First-principles data

When the reaction Hf(CH3O)(MeCp)2(NH)* → Hf(MeCp)2(NH)* + CH3O* on Hf/N-terminated HfN(100) is calculated with harmonic transition-state theory on r2SCAN+rVV10//rev-vdW-DF2 (remark: the same calculation in rev-vdW-DF2 missed its lab check on barriers; an adsorbate's ring lies on the surface, and has nearly left its metal; the barrier may be too low, as DFT didn't follow the whole path), the base-10 logarithm of the per-site reverse rate constant in s⁻¹ at 300 °C and unit coverages is -3.6.

We ran harmonic transition-state theory on rev-vdW-DF2 on the reaction SiH2Cl* → SiHCl* + H* on Sc/Si-terminated ScSi(010) (axes c < a < b) (remark: this method missed its lab check on barriers; a pose with a barely broken bond is lower; the barrier may be far too high, as the top wasn't joined to the reactant; no saddle, as the path falls straight to the products) and found that its base-10 logarithm of the per-site reverse rate constant in s⁻¹ at 300 °C and unit coverages is 9.9.

When Si2H6* → SiH3SiH2* + H* on Ru(0001) already carrying 11.8 × 10¹⁴ F adatoms/cm² (lateral cell area: 1.02 nm²) is calculated with harmonic transition-state theory on RPBE//rev-vdW-DF2 (remark: an adsorbed state may be short-lived; the barrier may be too high, as the path starts above the reactants' lowest state; an earlier saddle may be higher), the base-10 logarithm of the per-site reverse rate constant in s⁻¹ at 300 °C and unit coverages is 4.7.

We ran harmonic transition-state theory on RPBE//rev-vdW-DF2 on the reaction SiH2I2* → SiH2I* + I* on Si-terminated NbSi2(10-12) precovered with 13.7 Si per nm² (1.53 nm² cell) (remark: the surface itself rearranges; the layer has a lower arrangement that the search missed) and found that its base-10 logarithm of the per-site reverse rate constant in s⁻¹ at 300 °C and unit coverages is -1.7.

When the decomposition CH3N(CH2)CH2CH(CH3)O* → CH3NCH2CH(CH3)O* + CH2* on θ-CuAl2(101) with Al/Cu termination is calculated with harmonic transition-state theory on rev-vdW-DF2 (remark: this method missed its lab check on barriers), the base-10 logarithm of the per-site reverse rate constant in s⁻¹ at 300 °C and unit coverages is 0.3.

We ran harmonic transition-state theory on RPBE//rev-vdW-DF2 on MoCl5(a) → MoCl4(a) + Cl(a) on Si-terminated t-MoSi2(112) predosed to a coverage of 19.4 Mo atoms/nm² (lateral cell area: 1.24 nm²) (remark: an adsorbed state may be short-lived; it may split as it lands; the surface itself rearranges; the layer rearranges into a lower form than its reference; the saddle has no imaginary mode on a rigid slab; further bonds break past the saddle) and found that its base-10 logarithm of the per-site reverse rate constant in s⁻¹ at 300 °C and unit coverages is -7.0.

We ran harmonic transition-state theory on r2SCAN+rVV10//rev-vdW-DF2 on Si3H8* + F* → SiH3SiH2SiH2* + HF* at the Si-terminated (021) facet of ZrSi2, Miller indices referred to axes c < a < b (remark: the same calculation in rev-vdW-DF2 missed its lab check on barriers; the path may rise further; a lower path, on which other bonds change too, may exist; only an estimate, as no saddle converged) and found that its base-10 logarithm of the per-site reverse rate constant in s⁻¹ at 300 °C and unit coverages is 5.7.

We ran harmonic transition-state theory on RPBE//rev-vdW-DF2 on the reaction HI* → H* + I* on Al-terminated Al3Ta(110) precovered with 6.5 I per nm² (1.4 nm² cell) (remark: the surface itself rearranges; the layer rearranges into a lower form than its reference; the layer rearranges into a higher form than its reference, and a lower one may exist; an adsorbed state may be short-lived; the layer has a lower arrangement that the search missed; the products may have a lower form, or attract) and found that its base-10 logarithm of the per-site reverse rate constant in s⁻¹ at 300 °C and unit coverages is 6.2.